Computed values

[r²SCAN with HSE06 band edges] bromellite (BeO), Si substituting for Be, chemical potentials referenced to the elemental phases (remark: an unsure finite-size correction; not checked against measurements): formation energy with the Fermi level at midgap = 4.28 eV, thermodynamically stable charge state at EF = E_VBM + Eg/2 = 2 e